DFT results

formula & symmetry & case & theory & vacuum work function [eV] \\
\hline
AuMn & #123 & (211) slab & r2SCAN & 4.2 \\
half-Heusler BiNiY & - & (100) slab, no spin & PBEsol & 3.5 \\
La4Zn2O & I4/mmm & (001) surface & r2SCAN & 2.1 \\
Y4Cd3In & R-3m & (11-20) surface & r2SCAN & 3.7 \\
SnLa2Te & #15 & (22-1) slab & r2SCAN+rVV10 & 3.5 \\
Sc5O7 & #2 & (-112) slab & r2SCAN & 1.6 \\
Sc3CuGa2 & P-3m1 & (01-12) surface & r2SCAN & 3.4 \\
InTi & #123 & (201) slab & r2SCAN & 4.0 \\